GGA-PBEsol gives a (110) superlattice of perovskite BaTiO3 and BaZrO3 (3 and 1 cation planes in turn, stress-free) (remark: not checked against measurements) an energy relative to 0.75 perovskite BaTiO3 + 0.25 perovskite BaZrO3 of 18.4 meV per formula unit.